DFT results

PET-OMat-S+D3(BJ) (machine-learned potential) gives MoSSe3Te2W2 [P1] (P1 chemical order, 38% hetero-pairs) a formation energy of -0.50 eV per atom.

vdW-DF-cx gives Mo2NbNi [R-3m] (remark: doubtful: it includes the strain energy of another functional's geometry) a formation energy of 0.28 eV per atom.

SG4 predicts that Ge3Nb2Zr2 [C2/m] (remark: doubtful: it includes the strain energy of another functional's geometry) has a formation energy of -0.54 eV per atom.

SevenNet-l3i5 (machine-learned potential) gives CePbZn [P63/mmc] a formation energy of -0.29 eV per atom.

DFT-LDA gives C10H7Sb3 [P-1] (remark: doubtful: it includes the strain energy of another functional's geometry) a formation energy of 0.40 eV per atom.

HSE06 hybrid DFT predicts that Bi4S2Se [R-3m] (remark: doubtful: it includes the strain energy of another functional's geometry) has a formation energy of -0.21 eV per atom.

r2SCAN+rVV10 predicts that Re2SSeTe2 [P3m1] has a formation energy of 0.00 eV per atom.

r2SCAN meta-GGA predicts that GaSe4Te4W4 [F-43m] (remark: doubtful: it includes the strain energy of another functional's geometry) has a formation energy of -0.36 eV per atom.

BEEF-vdW gives Co3Fe4Pd [I4/mmm] (remark: doubtful: it includes the strain energy of another functional's geometry) a formation energy of 0.02 eV per atom.

r2SCAN+rVV10 predicts that C6H18Si2Po [C2/c] has a formation energy of -0.22 eV per atom.

mBEEF predicts that Ba2Rh2Zn [R-3m] has a formation energy of -0.37 eV per atom.

r2SCAN meta-GGA predicts that C2OPZr4 [R-3m] has a formation energy of -1.61 eV per atom.

HSE06 hybrid DFT predicts that CoFe5 [Amm2] (remark: doubtful: it includes the strain energy of another functional's geometry) has a formation energy of 0.53 eV per atom.

HSE06 hybrid DFT gives Au2MnF6 [C2/m] (remark: doubtful: it includes the strain energy of another functional's geometry) a formation energy of -1.54 eV per atom.

GGA-PBEsol gives Co3HgZn2Zr3 [Amm2] (Pm chemical order, 50% hetero-pairs) a formation energy of -0.30 eV per atom.

r2SCAN+rVV10 gives F4H2K3Sc [C2/m] a formation energy of -2.53 eV per atom.